First-principles data

Crystal & Case & Method & Remark & Total ionization cross section at an incident electron energy of 100 eV [Å²] & Total ionization cross section at an incident electron energy of 200 eV [Å²] & Total ionization cross section at an incident electron energy of 500 eV [Å²] & Total ionization cross section at an incident electron energy of 1000 eV [Å²] \\
\hline
gaseous MoF5(SMe) & name: pentafluoro(methanethiolato)molybdenum & binary-encounter-Bethe (BEB) theory on Hartree-Fock orbitals with an ωB97M-V threshold & not checked against measurements; Hartree-Fock's electronic state may differ from DFT's & 13.2 & 11.7 & 7.59 & 4.79 \\
gaseous PH2Cl & name: chlorophosphine & binary-encounter-Bethe (BEB) theory on Hartree-Fock orbitals with an ωB97M-V threshold & not checked against measurements & 6.99 & 5.28 & 2.97 & 1.77 \\
gaseous HfF4(AsH3) & name: (arsine)tetrafluorohafnium & binary-encounter-Bethe (BEB) theory on Hartree-Fock orbitals with an ωB97M-V threshold & not checked against measurements; Hartree-Fock's electronic state may differ from DFT's & 11.0 & 9.61 & 6.14 & 3.86 \\
gaseous ZrCl3(OtBu) & name: (tert-butoxo)trichlorozirconium & binary-encounter-Bethe (BEB) theory on Hartree-Fock orbitals with an ωB97M-V threshold & not checked against measurements; Hartree-Fock's electronic state may differ from DFT's & 23.6 & 18.8 & 11.1 & 6.70 \\
gaseous ZrCl4 & name: zirconium tetrachloride & binary-encounter-Bethe (BEB) theory on Hartree-Fock orbitals with an ωB97M-V threshold & not checked against measurements; Hartree-Fock's electronic state may differ from DFT's & 14.9 & 11.7 & 6.76 & 4.07 \\
gaseous SiH3(OtBu) & name: (tert-butoxy)silane & binary-encounter-Bethe (BEB) theory on Hartree-Fock orbitals with an ωB97M-V threshold & not checked against measurements & 15.2 & 12.2 & 7.14 & 4.33 \\
gaseous PtCl(CO) & name: carbonylchloroplatinum & binary-encounter-Bethe (BEB) theory on Hartree-Fock orbitals with an ωB97M-V threshold & not checked against measurements; Hartree-Fock's electronic state may differ from DFT's & 11.1 & 9.09 & 5.49 & 3.37 \\
gaseous Mo(iPr)F5 & name: pentafluoro(isopropyl)molybdenum & binary-encounter-Bethe (BEB) theory on Hartree-Fock orbitals with an ωB97M-V threshold & not checked against measurements; Hartree-Fock's electronic state may differ from DFT's & 14.9 & 13.3 & 8.60 & 5.42 \\
gaseous HC3N & name: cyanoacetylene & binary-encounter-Bethe (BEB) theory on Hartree-Fock orbitals with an ωB97M-V threshold & not checked against measurements & 6.47 & 5.26 & 3.15 & 1.92 \\
gaseous PFCl2 & name: dichlorofluorophosphine & binary-encounter-Bethe (BEB) theory on Hartree-Fock orbitals with an ωB97M-V threshold & not checked against measurements & 9.28 & 7.45 & 4.41 & 2.69 \\
gaseous GaH3(NH3) & name: amminetrihydridogallium & binary-encounter-Bethe (BEB) theory on Hartree-Fock orbitals with an ωB97M-V threshold & not checked against measurements & 7.26 & 5.81 & 3.57 & 2.24 \\
gaseous WO2Cl & name: chlorodioxotungsten & binary-encounter-Bethe (BEB) theory on Hartree-Fock orbitals with an ωB97M-V threshold & not checked against measurements; Hartree-Fock's electronic state may differ from DFT's & 9.01 & 7.57 & 4.65 & 2.87 \\
gaseous ScBr3 & name: scandium tribromide & binary-encounter-Bethe (BEB) theory on Hartree-Fock orbitals with an ωB97M-V threshold & not checked against measurements; Hartree-Fock's electronic state may differ from DFT's & 13.7 & 10.4 & 5.88 & 3.51 \\
gaseous NiHF & name: fluorohydridonickel & binary-encounter-Bethe (BEB) theory on Hartree-Fock orbitals with an ωB97M-V threshold & not checked against measurements; its ionization threshold is unsure; Hartree-Fock's electronic state may differ from DFT's & 4.26 & 3.91 & 2.69 & 1.77 \\
gaseous [AlBr3]2 & name: aluminium tribromide dimer & binary-encounter-Bethe (BEB) theory on Hartree-Fock orbitals with an ωB97M-V threshold & not checked against measurements & 25.0 & 18.7 & 10.4 & 6.19 \\
gaseous OsO2Cl2 & name: dichlorodioxoosmium & binary-encounter-Bethe (BEB) theory on Hartree-Fock orbitals with an ωB97M-V threshold & not checked against measurements; Hartree-Fock's electronic state may differ from DFT's & 11.9 & 9.89 & 6.02 & 3.70 \\
gaseous n-C3F7I & name: heptafluoro-1-iodopropane & binary-encounter-Bethe (BEB) theory on Hartree-Fock orbitals with an ωB97M-V threshold & not checked against measurements & 14.4 & 12.9 & 8.36 & 5.30 \\
gaseous SiCl3(NH2) & name: aminotrichlorosilane & binary-encounter-Bethe (BEB) theory on Hartree-Fock orbitals with an ωB97M-V threshold & not checked against measurements & 13.3 & 10.5 & 6.05 & 3.64 \\
gaseous GeCl3(OH) & name: trichloro(hydroxy)germane & binary-encounter-Bethe (BEB) theory on Hartree-Fock orbitals with an ωB97M-V threshold & not checked against measurements & 12.5 & 9.92 & 5.80 & 3.50 \\
gaseous AlCl3 & name: aluminium trichloride & binary-encounter-Bethe (BEB) theory on Hartree-Fock orbitals with an ωB97M-V threshold & not checked against measurements & 10.8 & 8.34 & 4.75 & 2.84 \\
gaseous RuClBr & name: bromochlororuthenium & binary-encounter-Bethe (BEB) theory on Hartree-Fock orbitals with an ωB97M-V threshold & not checked against measurements; Hartree-Fock's electronic state may differ from DFT's & 11.1 & 8.68 & 5.07 & 3.07 \\
gaseous HfF4(thf) & name: tetrafluoro(tetrahydrofuran)hafnium & binary-encounter-Bethe (BEB) theory on Hartree-Fock orbitals with an ωB97M-V threshold & not checked against measurements; Hartree-Fock's electronic state may differ from DFT's & 16.9 & 14.8 & 9.46 & 5.93 \\
gaseous AlCl3(NCMe) & name: (acetonitrile)trichloroaluminium & binary-encounter-Bethe (BEB) theory on Hartree-Fock orbitals with an ωB97M-V threshold & not checked against measurements & 17.0 & 13.2 & 7.64 & 4.60 \\
gaseous SnF2 & name: tin difluoride & binary-encounter-Bethe (BEB) theory on Hartree-Fock orbitals with an ωB97M-V threshold & not checked against measurements & 5.14 & 4.44 & 2.81 & 1.76 \\
gaseous CHF2CH2 & name: 2,2-difluoroethyl radical & binary-encounter-Bethe (BEB) theory on Hartree-Fock orbitals with an ωB97M-V threshold & not checked against measurements & 6.10 & 5.39 & 3.45 & 2.17 \\
gaseous TaCl4(OSiMe3) & name: tetrachloro(trimethylsiloxo)tantalum & binary-encounter-Bethe (BEB) theory on Hartree-Fock orbitals with an ωB97M-V threshold & not checked against measurements; Hartree-Fock's electronic state may differ from DFT's & 26.8 & 21.2 & 12.4 & 7.51 \\
gaseous OsO2 & name: osmium dioxide & binary-encounter-Bethe (BEB) theory on Hartree-Fock orbitals with an ωB97M-V threshold & not checked against measurements; Hartree-Fock's electronic state may differ from DFT's & 6.93 & 5.96 & 3.74 & 2.33 \\
gaseous c-C5HF7 & name: 1,3,3,4,4,5,5-heptafluorocyclopentene & binary-encounter-Bethe (BEB) theory on Hartree-Fock orbitals with an ωB97M-V threshold & not checked against measurements & 13.0 & 12.2 & 8.15 & 5.22 \\
gaseous ZrCl3(OSiH3) & name: trichloro(siloxo)zirconium & binary-encounter-Bethe (BEB) theory on Hartree-Fock orbitals with an ωB97M-V threshold & not checked against measurements; Hartree-Fock's electronic state may differ from DFT's & 16.8 & 13.3 & 7.75 & 4.69 \\
gaseous SiH3(OiPr) & name: isopropoxysilane & binary-encounter-Bethe (BEB) theory on Hartree-Fock orbitals with an ωB97M-V threshold & not checked against measurements & 12.8 & 10.3 & 6.02 & 3.65 \\
gaseous SiH2FBr & name: bromofluorosilane & binary-encounter-Bethe (BEB) theory on Hartree-Fock orbitals with an ωB97M-V threshold & not checked against measurements & 7.68 & 6.07 & 3.57 & 2.16 \\
gaseous GaH(OH)2 & name: hydridodihydroxogallium & binary-encounter-Bethe (BEB) theory on Hartree-Fock orbitals with an ωB97M-V threshold & not checked against measurements & 6.61 & 5.76 & 3.75 & 2.41 \\